DFT results

| formula | symmetry | system | method | result |
|---|---|---|---|---|
| MgPdF₄ | Cmmm | +1% biaxial strain in the (010) plane | PBE | maximum first-shell bond length around fluorine 2.211 Å; out-of-plane strain normal to (010) -1.034 % |
| CrF₂ | P2₁/c | +0.75% uniaxial strain along [100] | r²SCAN | maximum first-shell bond length around fluorine 1.997 Å; mean lateral strain ε_lat -0.273 % |
| Ag₅F₃I₂ | Immm | at 4.5 GPa | PBE+D3(BJ) | maximum first-shell bond length around fluorine 2.633 Å; relative volume change -6.880 % |
| MnCoF₄ | Cmmm | -0.8% uniaxial strain along [100] | PBEsol | maximum first-shell bond length around fluorine 2.098 Å; mean lateral strain ε_lat 0.191 % |
| LiAgF₂ | Cm | -0.8% uniaxial strain along [100] | PBEsol | maximum first-shell bond length around fluorine 2.068 Å; mean lateral strain ε_lat 0.363 % |
| PHF₂ | P2₁2₁2₁ | +1% biaxial strain in the (001) plane | r2SCAN+D3(BJ) | maximum first-shell bond length around fluorine 1.611 Å; out-of-plane strain normal to (001) -0.168 % |